Simulation summary

Crystal  Symmetry  System  Theory  Remark  Result
RuCu2Al6  P-3m1  -  PET-MAD-S 1.6 (machine-learned potential)  -  bulk modulus 105 GPa
Ti₄InGa intermetallic  C2/m, no. 12  (100) facet, 13.5 Å film  HSE06  -  density of states within about 0.2 eV of the Fermi level 0.641 states/eV per atom
Pt₄CuGa intermetallic  C2/m, no. 12  (100) facet, 16.5 Å film  vdW-DF2  doubtful: it includes the strain energy of another functional's geometry  surface energy 1.2 J/m2
Ti2Sn  I4/mmm  (001) surface, 9.0 Å film  HSE06  -  calculated band gap 0.0 eV
Co₅GaAl₄ intermetallic  P4/mmm, no. 123  (101) facet, 11.1 Å film  PBEsol  -  mean distance to the nearest neighbour 2.406 Å; distance between the film's outermost nuclei 10.45 Å; shortest distance between two atoms 2.338 Å
CaIn2SnTe4  P2/m  neutral Sn interstitial, 32-atom cell, from the pure elements  PBEsol  -  formation energy 1.1 eV
BaGe₇P₁₂  R3̄, no. 148  phosphorus-site arsenic (As_P) (site 1 of 2), 1 in 24  r2SCAN+rVV10  -  substitution energy 0.1 eV
palladium copper germanide (Pd₆Cu₂Ge)  C2/m, no. 12  (001) facet, 15.4 Å film  r2SCAN+SOC  -  density of states within about 0.2 eV of the Fermi level 0.483 states/eV per atom
HfMoSi  P-62m  -  PBEsol  -  density of states within about 0.4 eV of the Fermi level 0.856 states/eV per atom
Ti2FeIn  -  (110) film, about 8 Å thick (on the ordered crystal's own axes), with Ga for the outermost In  LDA  -  density of states within about 0.2 eV of the Fermi level 0.990 states/eV per atom
LaZn₂GaAl intermetallic  Imm2, no. 44  (100) facet, 10.5 Å film  HSE06  doubtful: it includes the strain energy of another functional's geometry  surface energy 1.3 J/m2
Nb₁₂AlSi₅C₆  P6̄2m, no. 189  -  WC  doubtful: the average over energy may be far from the value at the Fermi level itself, and can even change the other way  density of states within about 0.4 eV of the Fermi level 0.394 states/eV per atom
Rb3VCO8  Cm  -  LAK  -  calculated widest gap near the Fermi level 2.801 eV; calculated gap between filled and empty levels 2.801 eV
Mn₄Pd₅Ag intermetallic  P4/mmm, no. 123  -  r²SCAN  not the ground state  lattice constant a 3.167 Å; lattice constant c 15.21 Å
Mg2Cd3S4Se  Imm2  -  PBEsol  without LO-TO splitting  highest zone-center phonon 364 cm-1
NaAlP₂S₆  Fdd2, no. 43  neutral sodium self-interstitial (Naᵢ), 40-atom cell  r²SCAN  -  largest shift of a host atom 0.166 Å
Nb₈W intermetallic  I4/mmm, no. 139  (110) facet, 20.8 Å film  HSE06  -  work function 4.7 eV
Sc2S2Se  Immm  (100) surface, 3.7 Å film  HSE06  -  surface energy 0.7 J/m2
Cs₃Rb₂CuBiSb  R3m, no. 160  -  HSE06  -  calculated band gap 1.3 eV
lanthanum bismuth oxide (La₂BiO₂)  Fmmm, no. 69  -  vdW-DF2  -  density of states within about 0.4 eV of the Fermi level 0.175 states/eV per atom
magnesium indium gallium oxide (MgIn₄GaO₈)  R3m, no. 160  -  PBEsol  -  formation energy -1.8 eV/atom
lanthanum yttrium selenide (La₄YSe₅)  I4/mmm, no. 139  selenium-site chlorine (Cl_Se) (next to 6 La), 1 in 25  mBEEF  doubtful: it includes the strain energy of another functional's geometry  substitution energy 0.7 eV
MnCo3Ga2  Cmmm  -  HSE06  doubtful: the cells may be in different spin or electronic states, so their differences needn't come from the stated change  density of states within about 0.4 eV of the Fermi level 0.231 states/eV per atom; spin polarisation near the Fermi level 3.90 %
CaNiGa₆ intermetallic  P4/mmm, no. 123  gallium-site indium (In_Ga) (9-fold site), 1 in 24  PBEsol  -  density of states within about 0.4 eV of the Fermi level 0.281 states/eV per atom